Computed values

Sc₁₂Co₆Ge (Im3̄, No. 204) by r²SCAN + SOC → orbital moments (spins along a, Sc) -0.002 μB, orbital moments (spins along a, Co) 0.028 μB
HfNb₅C₆ (C2/m, No. 12) by r2SCAN meta-GGA → formation energy -0.72 eV per atom
RaY2PdO5 (P4/mbm) by r2SCAN meta-GGA → formation energy -2.91 eV per atom
Mg2GaSn (P4/mmm) by r2SCAN meta-GGA → electrons per atom (filled shells, Sn 5p) 3.4, band centre from the Fermi level (filled shells, Sn 5p) -3.02 eV
MgIn₈Sn₂ (C2/m, No. 12) by r2SCAN meta-GGA → interband ε2 (0.5 eV) 145, interband ε2 (0.75 eV) 90, interband ε2 (1 eV) 71, interband ε2 (1.25 eV) 60, interband ε2 (1.5 eV) 45, interband ε2 (2 eV) 26
SrCa₂BN₃ (P4/mmm, No. 123) by r2SCAN meta-GGA → r2SCAN gap without the coupling 0.49 eV
LaVO4 (P21/c) by r²SCAN shifted to the HSE06 gap → refractive index at long wavelengths 2.06, electronic permittivity 4.25, refractive index at 589 nm 2.11, birefringence at long wavelengths 0.117, birefringence at 589 nm 0.127, Abbe number 30
Ba₃AsP (P2₁/c, No. 14) by r²SCAN+rVV10 → distance to the next valence band 0.03 eV